MgCd3S2Se2 (Cm) was studied in HSE06, where its volume equals 26.5 Å³ per atom.